DFT results

Crystal	Symmetry	Case	Theory	Work function [eV]
InSn3Te4	P4/mmm, no. 123	(111) facet	r²SCAN+rVV10	4.32
WAl5	P6_322, no. 182	(11-22) facet	DFT (r2SCAN)	4.34
Gd2SBr2	R-3m, no. 166	(0001) facet	r²SCAN+rVV10	3.95
SrAg4In8	I4/mmm, no. 139	(310) facet	DFT (r2SCAN)	3.91
Ni2Ga2Ge	P-3m1, no. 164	(01-12) facet, no spin	DFT-PBEsol	4.75
Ti4TaAl3	I4/mcm, no. 140	(211) facet	DFT (r2SCAN)	3.63
Nd2Rh4In3	Cmce, no. 64	(011) facet	DFT (r2SCAN)	3.82
TiPt2Cu	P4/mmm, no. 123	(101) facet	r²SCAN+rVV10	4.46
PrCu2Ge2	I4/mmm	(102) surface	DFT (r2SCAN)	3.47
BiCuPtS2	Cmc21	(010) surface	DFT (r2SCAN)	5.32
In3Te4	P-3m1, no. 164	(0001) facet	r²SCAN+rVV10	4.11
FeSiB	Cmcm, no. 63	(151) facet	DFT (r2SCAN)	4.73
YWN2	P6_3/mmc, no. 194	(10-11) facet	DFT (r2SCAN)	3.32
NdPd2Si	Pnma, no. 62	(011) facet	DFT (r2SCAN)	2.59
U2Ru2Sn	P4/mbm, no. 127	(100) facet	DFT (r2SCAN)	4.02
Fe8Zn	I4/mmm, no. 139	(101) facet	DFT (r2SCAN)	4.03
Nb6PdPt	Pm-3, no. 200	(201) facet	DFT (r2SCAN)	4.11
Ti2CuIn	P4/mmm, no. 123	(101) facet	r²SCAN+rVV10	4.09
Ho2Rh3Si5	Ibam	(101) surface	DFT (r2SCAN)	4.24
PmBi2	Pnma, no. 62	(101) facet	DFT (r2SCAN)	4.11
La3Ga4Ge4	Immm, no. 71	(114) facet	r²SCAN+rVV10	3.92
YbMo6S8	R-3	(10-10) surface	DFT (r2SCAN)	5.15
PrGeBi	Cmcm, no. 63	(041) facet	r²SCAN+rVV10	4.36
Er3Rh3Ga8	Immm, no. 71	(123) facet	DFT (r2SCAN)	4.23